Simulation summary

According to PBE+D3(BJ), the point defect As$_{Se}$ (next to 3 Pt) in Sn$_2$PtS$_4$Se$_2$ (P3m1, #156) (site fraction 1/8) (remark: doubtful: the moment doesn't fit the electron count, so bands are partly filled on this k-mesh) has a total magnetic moment per cell of 0.782 μ_B and a largest on-site spin moment of 0.112 μ_B. According to r²SCAN+rVV10, the point defect Pb$_{In}$ in a sheet of InGaSe$_2$ (site fraction 1/9) (remark: doubtful) has a total magnetic moment per cell of 1 μ_B. At the LDA level, P substituting for O in CsAgO (I4/mmm) (1 in 12) shows a total magnetic moment per cell of 1 μ_B and a largest on-site spin moment of 0.703 μ_B. At the HSE level, the point defect Br$_{S}$ (5-fold site) in a sheet of Sb$_4$S$_3$Te$_3$ (site fraction 1/6) (remark: doubtful) shows a total magnetic moment per cell of 0.000 μ_B and a largest on-site spin moment of 0.000 μ_B. At the LDA level, the point defect In$_{Al}$ in D03 Fe$_3$Al (site fraction 1/8) shows a total magnetic moment per cell of 43.6 μ_B and a largest on-site spin moment of 2.274 μ_B. According to GGA-PBE, the point defect Cl$_{O}$ (3-fold site) in Zr$_3$TiO$_8$ (Fmm2, #42) (site fraction 1/16) (remark: doubtful: it relaxed to a cell whose proportions differ from the given one's by over 8%) has a total magnetic moment per cell of 1 μ_B and a largest on-site spin moment of 0.750 μ_B. According to GGA-PBE, Sn substituting for Al in wurtzite AlN (P63mc) (1 in 24) has a total magnetic moment per cell of 0.926 μ_B and a largest on-site spin moment of 0.138 μ_B. At the HSE level, the point defect N$_{O}$ (next to 1 Nb and 1 V) in VNbO$_4$ (Imm2, #44) (doped with 25% nitrogen) shows a total magnetic moment per cell of 1 μ_B and a largest on-site spin moment of 0.738 μ_B. According to vdW-DF-cx, the point defect Ta$_{V}$ in half-Heusler VCoSb (site fraction 1/8) has a total magnetic moment per cell of 7.997 μ_B and a largest on-site spin moment of 1.631 μ_B. According to GGA-PBE, Na$_4$Li$_2$MnBrCl$_7$ (Pmm2, #25) (closely spaced dopants) has a total magnetic moment per cell of 10 μ_B, a largest on-site spin moment of 4.374 μ_B and a defect–defect interaction energy (negative if attractive) of 0.017 eV. According to r²SCAN, the point defect Sn$_{Ga}$ (site 3 of 5) in Ga$_5$AlP$_6$ (P3m1, #156) (doped with 20% tin) (remark: doubtful) has a total magnetic moment per cell of 0.946 μ_B. According to GGA-PBEsol, the neutral point defect V$_{In}$ in ScInAl$_2$O$_6$ (R3, #146) (simulation box of 40 atoms) has a total magnetic moment per cell of 3 μ_B and a largest on-site spin moment of 0.294 μ_B. At the LDA level, the point defect N$_{O}$ (next to 3 Mg and 1 Zn) in MgZnO$_2$ (P3m1, #156) (site fraction 1/18) shows a total magnetic moment per cell of 1 μ_B and a largest on-site spin moment of 0.596 μ_B. According to GGA-PBEsol, the neutral point defect V$_{As}$ in GaAs (simulation box of 32 atoms) (remark: doubtful) has a total magnetic moment per cell of 0.316 μ_B and a largest on-site spin moment of 0.022 μ_B. According to GGA-PBE, the neutral point defect V$_{C}$ (site 3 of 6) in SnSi$_5$C$_6$ (P3m1, #156) (simulation box of 36 atoms) (remark: doubtful) has a total magnetic moment per cell of 0.400 μ_B and a largest on-site spin moment of 0.036 μ_B. At the GGA-PBE level, a V_N× center (site 1 of 6) in InGaAl4N6 (P3m1) (36-atom cell) (remark: doubtful) shows a total magnetic moment per cell of 0.986 μ_B.